Computed values

Mo(110) slab with a p(2×1) array of O adatoms in threefold-coordinated hollows (½ monolayer), surface Mo atom (bonded to O and 10 Mo, and to I of the adsorbate; 1.1 Å below the adsorbate-free surface's top heavy atom; one of 4 alike) beside intact adsorbed HfI4, adsorbed at an areal density of 0.89/nm² | RPBE ΔSCF on r2SCAN+rVV10 geometries (remark: its lab check passed, but had no case like this) | Fermi-referenced Mo 3d5/2 XPS binding energy calibrated to a single measured peak: 227.98 eV | Mo 3d5/2 core-level shift with respect to the substrate line: 0.09 eV